DFT results

Compound, Space group, System, Theory, Remark, Result
monoclinic Cu₂SnS₃, -, "(010) face, film thickness 5.7 Å", PET-OMAD-S (machine-learned potential), -, specific surface energy 0.4 J/m²
Y₂PCl₃, "P4/mmm, No. 123", "S_P, 1/4 substitution", PBEsol, -, energy of substitution -2.2 eV
GaSe, P-6m2, "neutral Ga vacancy (site 2 of 2), under -0.75% of biaxial strain in the (0001) plane, 32-atom cell, Se-rich", PBE+D3(BJ), doubtful, formation energy 1.4 eV
HfNbS₄, -, "neutral V_S (next to 2 Hf and 1 Nb) in a sheet, 36-atom simulation cell, biaxially strained in-plane by +1%", PBEsol, -, thickness d from the bottommost to the topmost atom 3.245 Å; average outward displacement of the defect's nearest neighbors 0.391 Å; largest displacement of a host atom 0.487 Å
Ta₂NbC₃, "P3̄m1, No. 164", "(101̄0) face, film thickness 8.2 Å", PET-MAD-S 1.6 (machine-learned potential), -, specific surface energy 3.6 J/m²
InGa3TeSeS2, P3m1, -, PBE+D3(BJ), -, unit-cell edge length a 3.838 Å; c-axis lattice parameter 15.89 Å; crystal density 4.871 g cm⁻³; mean nearest-neighbor separation 2.509 Å; average nearest-neighbor distance around In (CN = 4) 2.549 Å; average nearest-neighbor distance around Ga (CN = 4) 2.508 Å
W₂MoSi₆, "Fmmm, No. 69", "(100) face, film thickness 4.5 Å", r²SCAN, -, specific surface energy 2.3 J/m²
B₂PSb, "P3m1, No. 156", "(112̄0) face, film thickness 6.9 Å", PBE, -, specific surface energy 0.8 J/m²